{"formula": "yttrium boride YB6", "sg": "Pm-3m, #221", "xc": "DFT (LDA)", "density of states within about 0.2 eV of the Fermi level [states/eV per atom]": 0.118}
{"formula": "intermetallic RhIn2", "sg": "Fm-3m, #225", "xc": "HSE12s", "density of states within about 0.2 eV of the Fermi level [states/eV per atom]": 0.413, "mean Fermi velocity [10⁵ m/s]": 10.93}
{"formula": "intermetallic W2MoNi", "sg": "P4/mmm, #123", "xc": "DFT-PBEsol", "density of states within about 0.2 eV of the Fermi level [states/eV per atom]": 0.808, "mean Fermi velocity [10⁵ m/s]": 5.304, "shear modulus (Hill average) [GPa]": 87.25, "Young's modulus (Hill average) [GPa]": 237.4, "elastic constant C11 [GPa]": 334.6, "elastic constant C12 [GPa]": 262.1}
{"formula": "intermetallic WCr2", "sg": "Fd-3m, #227", "xc": "DFT-r2SCAN", "density of states within about 0.2 eV of the Fermi level [states/eV per atom]": 1.370}
{"formula": "cobalt gold phosphide CoAuP", "sg": "P4/nmm, #129", "xc": "r2SCAN+rVV10", "density of states within about 0.2 eV of the Fermi level [states/eV per atom]": 0.721}
{"formula": "intermetallic Pd2Cd5Cu", "sg": "Cmmm, #65", "case": "at the lattice parameters of Pd2Cd5Au", "xc": "DFT-HSE06", "density of states within about 0.2 eV of the Fermi level [states/eV per atom]": 0.285}
{"formula": "vanadium thallium fluoride VTl2F4", "sg": "I4/mmm, #139", "case": "biaxially strained by +2.4% in the (001) plane", "xc": "PBEsol+SOC", "density of states within about 0.2 eV of the Fermi level [states/eV per atom]": 0.421, "largest spin moment on one atom [μB]": 2.524, "largest orbital moment on one atom, in size [μB]": 0.044}
{"formula": "SiS", "sg": "Cmc21, #36", "case": "biaxially strained by +3% in the (010) plane", "xc": "PBEsol+D3(BJ)", "remark": "doubtful: the cell's symmetry or starting geometry may have kept it from a lower structure", "density of states within about 0.2 eV of the Fermi level [states/eV per atom]": 0.063, "energy relative to the unstrained cell [meV/atom]": 14.31, "mean in-plane stress, positive in tension [GPa]": 3.169}
{"formula": "strontium gold silicide SrAu2Si2", "sg": "I4/mmm, #139", "xc": "optPBE-vdW", "density of states within about 0.2 eV of the Fermi level [states/eV per atom]": 0.322}
{"formula": "Cu4S3O", "sg": "I-42m, #121", "case": "pressurized to 2.5 GPa", "xc": "MS1", "density of states within about 0.2 eV of the Fermi level [states/eV per atom]": 0.419}
{"formula": "intermetallic Nb3V2Cr", "sg": "Cmmm, #65", "xc": "DFT-PBEsol", "density of states within about 0.2 eV of the Fermi level [states/eV per atom]": 1.478}
{"formula": "Ge2C", "sg": "I-4m2, #119", "xc": "WC", "density of states within about 0.2 eV of the Fermi level [states/eV per atom]": 0.050}
{"formula": "ZrGa2-type TiAl2", "case": "biaxially strained by -1% in the (100) plane", "xc": "r2SCAN+D3(BJ)-ATM", "density of states within about 0.2 eV of the Fermi level [states/eV per atom]": 0.403, "energy relative to the unstrained cell [meV/atom]": 2.479, "mean in-plane stress, positive in tension [GPa]": -2.588}
{"formula": "intermetallic NbMoPtAl5", "sg": "Pmm2, #25", "xc": "TPSS", "density of states within about 0.2 eV of the Fermi level [states/eV per atom]": 0.428}
{"formula": "gold indium antimonide AuInSb2", "sg": "P4/mmm, #123", "xc": "MS2", "density of states within about 0.2 eV of the Fermi level [states/eV per atom]": 0.501}
{"formula": "SnSi3CGe3", "sg": "R3m, #160", "xc": "r2SCAN+SOC", "density of states within about 0.2 eV of the Fermi level [states/eV per atom]": 0.023}